First-principles data

Crystal  Space group  Case  Method  Remark  Result
α-quartz SiO2  P3_221, #154  (Cu(i)–B(Si)) defect complex, charge +1, C1 symmetry, local vibrational mode: the 3rd highest of 3, in a phonon gap  HSE06 at r2SCAN's lattice  its lab check passed, but had no case like this  harmonic frequency 955 cm^-1
(2×1)-reconstructed Si(100) surface with each dimer capped by one NH2 and one H and all NH2 on the same side of the row  -  band of the Si-N stretch of NH2 bonded to Si (mixed with the motion of the slab's own bonds; one mode per cell) at the reacting site before the step N-H* + SiMe3(NMe2) → N-SiMe3* + HNMe2, 1.2 nm² surface cell  PBEsol  -  harmonic vibrational frequency 789 cm^-1